Task: estimate the r²SCAN result for an In atom (neighbours O at 2.08, 2.13, 2.21, 2.30 and 2.30 Å; H at 2.09 Å; nearest metal Zn at 3.16 Å; 2.07 Å from the defect) at an O vacancy holding two H (charge 0; as two H on metals; the missing O was bonded to 4 In; nearest metals In at 2.1 Å, In at 2.2 Å, In at 2.5 Å, In at 2.5 Å and Ga at 3.6 Å) in amorphous mixed oxide of indium, gallium and zinc in the atomic proportions 3:1:2 (remark: such values missed their lab check, which had only other elements; a learned potential made the glass).
Answer: ¹¹⁵In nuclear quadrupole coupling constant (C_Q) 225 MHz and asymmetry parameter of the nuclear quadrupole interaction 0.69

Q: What does r²SCAN give for the recoil ejection of F from the surface of hydroxylated α-Al2O3(0001), with 15.3 bridging OH per nm², then modified (added HF: 0.7 per nm²) (F sitting 3.22 Å below the top atom, 2-fold coordinated to substrate Al, kicked straight out along the normal, lateral cell area 1.37 nm², 0 K) (remark: on a coarse k-mesh that may miss the band edges)?
A: The calculated pre-recoil slab bandgap is 5.22 eV.

Task: estimate the r²SCAN on r²SCAN+rVV10 geometries result for La(Hf) substitutional point defect at the 180° domain wall with (010) wall plane in FE orthorhombic Pca2_1 HfO2 (in-register polar layers, tetragonal pattern unchanged, biaxial strain +1% normal to the polar axis, defect charge -1, non-polar parent-cell position (0, 0, 0), 1 defect/53 Å² of wall, oxygen not leaving its cation tetrahedron as the wall moves) (remark: not checked against measurements; uncorrected for its images' field, which can attract the wall).
Answer: domain-wall step barrier through the defect, easier direction 0.292 eV, energy barrier for the domain wall to step through the defect in the harder direction 0.398 eV, overall barrier to wall passage through the defect, lower-barrier direction 0.544 eV and overall DW propagation barrier across the defect site (harder direction) 0.545 eV

Q: What does HSE06 on r²SCAN geometries give for an O atom (bonded to 3 In and 1 Zn; 3.19 Å from the defect) at an O vacancy holding one H (charge +1; as H on metal; the missing O was bonded to 3 In; nearest metals In at 2.1 Å, In at 2.3 Å, In at 2.4 Å, Zn at 3.1 Å and In at 3.8 Å) in amorphous indium-zinc oxide (5:1 In:Zn) (remark: such values missed their lab check; a learned potential made the glass; the sign means little, as η is near 1)?
A: The oxygen-17 quadrupolar coupling C_Q is -1.20 MHz.

Task: estimate the harmonic transition-state theory on rev-vdW-DF2 result for Zn(C2H5)2(ads) → Zn(C2H5)(ads) + C2H5(ads) on Cl-covered Mo(110), initial Cl coverage 8.0 atoms nm⁻² (cell cross-section 1.12 nm^2) (remark: this method missed its lab check on clean surfaces' barriers; the saddle has no imaginary mode on a rigid slab; the layer rearranges into a higher form than its reference, and a lower one may exist; may be too fast, as any rise to the separated fragments isn't counted).
Answer: log10 of the reactive sticking probability at 300 °C, assuming no blocking by the layer -3.3

Q: What does HSE06 give for C incorporated on the Si sublattice complexed with Ti incorporated on the Si sublattice in β-silicon nitride (P63/m, no. 176) (charge -1, spin 1/2, about Cs symmetry, nucleus: Ti with 5 N at 1.93 to 2.42 Å, part of the defect and with the most spin)?
A: The spin-up minus spin-down electron count in the atom's Voronoi cell is 0.870 electrons, the PAW-sphere s spin population of the atom is 0.007 electrons, the site-projected net spin of p character (PAW sphere) is 0.007 electrons and the d-projected spin magnetization within the atom's PAW sphere is 0.823 electrons.

Q: What does r²SCAN+rVV10 give for the reaction In(SCH3)2* + F* + CH3SH(g) → In(SCH3)3* + HF(g) at a top In atom (originally bonded to 6 F) on InF3(01-12) (1.17 nm² cell) (remark: not checked against measurements; a state may be metastable)?
A: The ΔE_uptake of the ligand is 0.44 eV.

Task: estimate the r²SCAN result for an O atom (bonded to 1 Ga and 2 Zn; 3.69 Å from the defect) at an O vacancy holding one H (charge +1; as H on metal; the missing O was bonded to 2 Ga and 1 Zn; nearest metals Ga at 1.6 Å, Zn at 1.9 Å, Ga at 2.1 Å, Zn at 3.4 Å and Zn at 3.7 Å) in amorphous gallium-zinc oxide (2:1 Ga:Zn) (remark: such values missed their lab check; a learned potential made the glass).
Answer: oxygen-17 quadrupolar coupling C_Q 6.62 MHz and asymmetry parameter of the nuclear quadrupole interaction 0.58

Q: What does LAK on r²SCAN geometries give for an In atom (bonded to 4 O; to 5 O without the defect; 2.37 Å from the defect) at an O vacancy (charge 0; the missing O was bonded to 2 In and 1 Ga; nearest metals In at 1.6 Å, Ga at 1.7 Å, In at 2.4 Å, Zn at 3.3 Å and In at 3.6 Å) in amorphous mixed oxide of indium, gallium and zinc in the atomic proportions 5:1:6 (remark: such values missed their lab check, which had only other elements; a learned potential made the glass; it may ionize in a larger cell)?
A: The ¹¹⁵In nuclear quadrupole coupling constant (C_Q) is -224 MHz.

Task: estimate the HSE06 result for Tc incorporated on the Zr sublattice in monoclinic zirconia (total magnetic moment 1 μB for q = -4 and 0 μB for q = -5) (remark: one charge is never the lowest (negative U); the host also self-traps holes; such energies were too low in their lab check).
Answer: vertical optical emission energy, defect to valence band, charge -5 before capture 4.01 eV

Task: estimate the harmonic transition-state theory on rev-vdW-DF2 result for the reaction Al(CH3CH(CH2)CH3)(Cp)* → Al(Cp)* + CH3CH(CH2)CH3* on Al-terminated Ni2Al3(10-11) (remark: this method missed its lab check on barriers).
Answer: base-10 logarithm of the forward reaction rate constant in s⁻¹ at 200 °C 7.7, base-10 logarithm of the forward reaction rate constant in s⁻¹ at 300 °C 8.7, base-10 logarithm of the forward reaction rate constant in s⁻¹ at 400 °C 9.4 and 300 °C reverse rate constant per site at unit coverages, log10(k/s⁻¹) 4.0

Task: estimate the GGA-PBEsol result for migration of the complex of substitutional S and a vacancy on Al sites along the Σ3 (111) symmetric tilt grain boundary about [1-10] in CsCl-structured NiAl (remark: not checked against measurements; the defect's lowest form includes an antisite, and might come apart).
Answer: E_seg relative to the same defect in bulk NiAl (negative = bound) -0.45 eV